Calculated properties

Formula; Symmetry; System; Method; Mean nearest-neighbour (NN) distance of silicon for a coordination number of 4 [Å]
Rh2SnSiS2; P-1; 4 + 4 superlattice; r²SCAN; 2.444